Simulation summary

[GGA-PBEsol] BaCdBiF, slab cut parallel to the (100) plane, ≈9-Å-thick layer with the outermost Bi substituted by P, indices in the ordered crystal's lattice basis: ionization potential = 2.52 eV
[r2SCAN+rVV10] MnPtNi4 in P2/m: volume = 11.8 Å³/atom
[r²SCAN] tetragonal Ta₃B₂ in P4/mbm, Cl substitutional on B, 1 out of 12: substitution energy = 4.03 eV
[r2SCAN+rVV10] tetragonal WCo₃Ni₄ in I4/mmm, neutral H at an interstitial site, supercell of 32 atoms: density of states within about 0.4 eV of the Fermi level = 0.782 states/eV per atom, spin polarisation near the Fermi level = -42.34 %, net spin moment of the cell = 24.84 μB, largest spin moment on one atom = 2.088 μB
[rVV10] trigonal Hf₃S₄Se₂ in P31m: calculated widest gap near the Fermi level = 0.816 eV, calculated gap between filled and empty levels = 0.816 eV
[SG4] Ni4AuAl3 in P4/mmm, Pb substituting for Al (site 1 of 3), 1 in 12: density of states within about 0.4 eV of the Fermi level = 0.492 states/eV per atom
[vdW-DF2] Si4CGe3 in P3m1, (11-20) surface, 9.2 Å film (remark: doubtful: it includes the strain energy of another functional's geometry): surface energy = 0.28 J/m2
[DFT-LDA] trigonal Zn₁₅CdS₁₀Te₆ in P3m1, widely separated impurity pair: calculated gap between filled and empty levels = 0.038 eV
[r²SCAN] monoclinic SrCuNiF₆ in C2, neutral F interstitial, supercell of 27 atoms: net spin moment of the cell = 10 μB, largest spin moment on one atom = 1.884 μB
[GGA-PBEsol] (0001)-oriented rhombohedral CaPd₃Au₂ surface in R-3m, 14.0 Å thick film: density of states within about 0.2 eV of the Fermi level = 0.539 states/eV per atom
[r2SCAN+rVV10] KLi2Sb in Pmmn: hole mass (harmonic mean over directions) = 0.386 m_e
[GGA-PBEsol] SrCuO₂, slab cut parallel to the (100) plane, thickness ≈ 9 Å, Co substituted for the outermost Cu (remark: doubtful): spin polarisation near the Fermi level = -47.52 %
[GGA-PBEsol] NaAgGa2S4 in I-4, neutral Ga vacancy (site 1 of 2), 32-atom cell: calculated widest gap near the Fermi level = 1.018 eV, calculated gap between filled and empty levels = 0.000 eV
[r²SCAN] D019 Ni₃In, Au substitutional on Ni, 1 out of 18: lattice constant a = 5.336 Å, lattice constant c = 4.224 Å, mean distance from the doped site to its 12 nearest neighbours = 2.686 Å, change in volume per atom = 2.511 %
[DFT-LDA] CaO₃, slab cut parallel to the (010) plane, thickness ≈ 9 Å, S substituted for the outermost O: electron affinity = 4.20 eV
[r²SCAN] (11-20)-oriented rhombohedral NaLuO₂ surface in R-3m, 9.9 Å thick film: calculated smallest direct gap = 2.849 eV
[BEEF-vdW] (110)-oriented cubic BaCaZnIn surface in F-43m, 5.5 Å thick film: calculated band gap = 0.00 eV
[DFT-LDA] (100)-oriented tetragonal LaAg₃Al surface in I4mm, 6.4 Å thick film (remark: doubtful: it includes the strain energy of another functional's geometry): surface energy = 1.14 J/m2
[HSE] Mg3Y3CuZn2 in P-62m, (10-10) surface, 12.8 Å film: work function = 3.04 eV
[HSE] Hf2PSe in R3m (remark: doubtful: it includes the strain energy of another functional's geometry): formation energy = -1.30 eV/atom
[r²SCAN] (100)-oriented orthorhombic Ni₂AgSn surface in Ama2, 4.4 Å thick film: surface energy = 0.98 J/m2
[r²SCAN] monoclinic CaGa₄O₇ in C2/c, C substitutional on O (site 2 of 4), doped with 3.57% carbon: net spin moment of the cell = 2 μB, largest spin moment on one atom = 1.100 μB
[r²SCAN] hexagonal UFeGa in P-62m (remark: doubtful): magnetic moment = 0.17 μB/atom
[PET-MAD-S 1.6 (machine-learned potential)] (10-10)-oriented hexagonal KBaBi surface in P6₃/mmc, 10.5 Å thick film: surface energy = 0.77 J/m2